{"compound": "t-phase ZrO2 (space group P42/nmc) with 12.5 cation% Al and 12.5 cation% Ta", "system": "zero stress, one Zr24Al4Ta4O64 special quasirandom structure (SQS)", "method": "r2SCAN+rVV10", "remark": "the tetragonal cell is distorted, and is tetragonal only on average; the cell is held, and may deform if free", "effective polar optical phonon frequency [1/cm]": 225}
{"compound": "bare Ru(0001)", "system": "reaction Ta(NtBu)(NMe2)3 → C10H26N4Ta* + H* (by C-H scission; Ta(NtBu)(NMe2)3 = (tert-butylimido)tris(dimethylamido)tantalum), 1.01 nm² cell, gas at 10 Pa", "method": "transition-state theory on r2SCAN+rVV10", "remark": "this method missed its lab check on sticking probabilities; crowded by its periodic images; with estimated vibrations", "log10 of the net rate per site in s⁻¹ at 150 °C, ignoring competing reactions": 4.1, "log10 of the net rate per site in s⁻¹ at 250 °C, ignoring competing reactions": 4.1, "log10 of the net rate per site in s⁻¹ at 350 °C, ignoring competing reactions": 4.0, "log10 of the net rate per site in s⁻¹ at 450 °C, ignoring competing reactions": 4.0}
{"compound": "a-ZrO2-coated a-Al2O3", "system": "O vacancy (charge 0; 1.7 Å into the amorphous ZrO2 from the interface; nearest its centre are Al at 1.6 Å, Zr at 2.2 Å and Zr at 2.2 Å) in a stack", "method": "PBEsol on HSE06 geometries", "remark": "atoms' shifts narrowly missed their lab check; one small model of the interface", "change in O 1s binding energy on introducing the defect (initial-state model, 2-atom average at 3.0 Å from the defect centre) [eV]": 0.06, "initial-state O 1s binding energy shift due to the defect, for a single atom 3.1 Å from the defect centre [eV]": -0.05, "initial-state O 1s binding energy shift due to the defect, for a single atom 3.2 Å from the defect centre [eV]": -0.01, "initial-state O 1s binding energy shift due to the defect, for a single atom 3.3 Å from the defect centre [eV]": -0.52, "change in O 1s binding energy on introducing the defect (initial-state model, 2-atom average at 3.5 Å from the defect centre) [eV]": 0.05, "initial-state Al 2p binding energy shift due to the defect, for a single atom 3.6 Å from the defect centre [eV]": -0.01}
{"compound": "the second intermediate in the aqueous oxidation of the Ge-Si bond of GeHF2-SiH3 (a cluster model of SiGe) by H2O2", "system": "3 further explicit waters, etchant at 1 mol/L, multistep oxidation; at this point: with the bond broken and nothing in its place", "method": "B3LYP-D4/C-PCM", "Ge–Si_LG distance (LG: leaving group) [angstrom]": 5.961}
{"compound": "free pair of neutral tellurium and mercury atoms", "system": "most stable electronic state found, E = 0 for the dissociated atoms", "method": "scalar-relativistic PBE0", "remark": "not checked against measurements", "potential energy of interaction with the atoms 2.6 Å apart [eV]": -0.174}
{"compound": "polar Pca2₁ Hf0.5Zr0.5O2 containing Y on 6.25% of cation sites together with compensating O-site vacancies on 1.56% of O sites", "system": "Hf15Zr15Y2O63 SQS supercell, one configuration, matched to the polar phase's (111) plane at 0% biaxial strain, own lowest-energy orientation", "method": "HSE06 on r2SCAN+rVV10 geometries", "remark": "not checked against measurements", "HOMO energy relative to the polar Pca2_1 film, anion-aligned [eV]": 0.00, "CBO with respect to the polar Pca21 film, aligned at the anions [eV]": 0.00}
{"compound": "product complex of the gas-phase abstraction Ru(C2H5)Cp(CO)2 + OH → Ru(CH3CH)Cp(CO)2 + H2O", "system": "2S+1 = 2", "method": "PW6B95-D3(BJ)//ωB97X-D3(BJ)", "remark": "not checked against measurements", "H_rel (298 K, separated reactants as zero) [kJ/mol]": -112.0}
{"compound": "amorphous Si3N4 with 4.3×10¹⁴ cm⁻² NH2 and 4.3×10¹⁴ cm⁻² NH", "system": "reaction Ru(tmm)(CO)3 → Ru(tmm)(CO)2* + CO (Ru(tmm)(CO)3 = tricarbonyl(trimethylenemethane)ruthenium) at a full inhibitor layer of pivalic acid (bound by tBuCOOH + NH2* → C5H9O2* + NH3; 3.4 per nm²), less one molecule per cell,, simulation cell cross-section 1.16 nm²", "method": "HSE06-D3(BJ)//r2SCAN+rVV10", "remark": "not checked against measurements; an unconfirmed saddle; its edge-sharing tetrahedra may be unusually reactive; one patch of a glass that a learned potential made; the slab has a lower form", "transition-state energy referenced to the reactants at infinite separation [eV]": 2.17, "activation energy from the adsorbed state [eV]": 2.89, "inhibitor-induced shift in transition-state energy (inhibited minus uninhibited surface, each at its best site) [eV]": 1.33}
{"compound": "TMS-functionalized α-cristobalite SiO2(101) with 2.4 O-TMS and 2.4 OH per nm²", "system": "O atom (in O4Ru; bonded to Ru; accepting an H bond from O; one of 2 alike) of reacted RuO4 (turned into CH3O4Ru (with CH3 from the slab, on Si)), adsorption density 0.61 nm⁻²", "method": "r2SCAN on r2SCAN+rVV10 geometries", "remark": "one of several forms of this termination; other products may be lower; less sure, as electrons probably drifted into a level that the hole pulls down", "Bader charge on O in the core-hole state, including the charge of the hole [e]": -0.51, "extra electrons in the adsorbate's Bader volumes with the core hole relative to the ground state (overestimate of charge transfer)": 0.47}
{"compound": "clean Ta(110)", "system": "C atom (in C8H10O2Ru; bonded to 3 C and Ru; one of 2 alike) of the adsorbed product of the step Ru(dmbd)(CO)3 → Ru(dmbd)(CO)2* + CO* (dmbd = 2,3-dimethylbutadiene), adsorption density 0.81 nm⁻²", "method": "PBEsol ΔSCF on r2SCAN+rVV10 geometries", "remark": "its lab check passed, but had no case like this; the product may have lower forms; a charge-transfer final state, so the main line may lie higher", "EB(C 1s) (EF = 0, calibrated to one experimental line) [eV]": 284.89}
{"compound": "InSr", "space_group": "#43", "system": "r2SCAN-relaxed structure, c < a < b", "method": "PBEsol + Boltzmann transport with a constant mean free path", "remark": "not checked against measurements", "Δρ⊥/ρ0 (orbital, averaged over three axes, Bλ = 100 T·nm) [%]": 4.8, "Δρ⊥/ρ0 (orbital, averaged over three axes, Bλ = 1000 T·nm) [%]": 130, "orbital contribution to the longitudinal magnetoresistance at Bλ = 100 T nm, averaged over x, y and z [%]": 1.3, "orbital contribution to the longitudinal magnetoresistance at Bλ = 1000 T nm, averaged over x, y and z [%]": 21}
{"compound": "the reaction Rh(cyclo[CCHCHCHCH])* → Rh* + cyclo[CCHCHCHCH]* on Si-terminated MnP-type RhSi(011) (axes b < a < c)", "method": "harmonic transition-state theory on RPBE//rev-vdW-DF2", "remark": "the saddle has no imaginary mode on a rigid slab", "200 °C forward rate constant, log10(k/s⁻¹)": -3.1, "300 °C forward rate constant, log10(k/s⁻¹)": -0.2, "400 °C forward rate constant, log10(k/s⁻¹)": 1.8, "300 °C reverse rate constant per site at unit coverages, log10(k/s⁻¹)": 9.4}
{"compound": "gaseous InMe3", "method": "PBE0-D3(BJ)", "coordination bond length In-C, central atom to ligand [angstrom]": 2.163, "IAO charge on the central In [e]": 1.01, "QTAIM charge on the central In [e]": 1.24}
{"compound": "Ge(100)-(2×1):H, one H per surface dimer atom", "system": "reaction Ge-H* + Sn(NMe2)4 → Ge-Sn(NMe2)3* + HNMe2 (ligand exchange on a hydrogen-ended surface), periodic surface cell, 1.28 nm²", "method": "r2SCAN+rVV10", "remark": "not checked against measurements", "activation barrier relative to the adsorbed state [eV]": 0.18, "apparent barrier referenced to separated reactants [eV]": -0.54, "Ea,rev (from adsorbed products) [eV]": 1.13, "overall energy barrier including desorption (largest rise from any state to a later one) [eV]": 0.30}
{"compound": "monoclinic HfO2", "system": "N_i defect, total magnetic moment 0 μB for q = +1 and 1 μB for q = 0, metastable configuration at q = 0", "method": "DD-r2SCAN", "remark": "depends on the cell's size", "trap level Et − Ev (1+/0) [eV]": 6.07, "trap depth Ec − Et (1+/0) [eV]": 0.51}
{"compound": "Cu4 cluster adsorbed on monolayer WSe2", "system": "minimum-energy configuration found, non-reacted with the surface", "method": "r2SCAN+rVV10", "remark": "this method missed its lab check", "per-atom dissociation energy of the supported cluster into isolated adatoms [eV]": 0.92, "formation energy per atom with respect to bulk metal [eV]": 1.90, "cohesive energy per atom of the adsorbed cluster, including its bonding to the surface, vs. free atoms (positive = bound) [eV]": 2.24, "energy cost of dividing into two surface-bound clusters with 2 and 2 atoms [eV]": 1.55}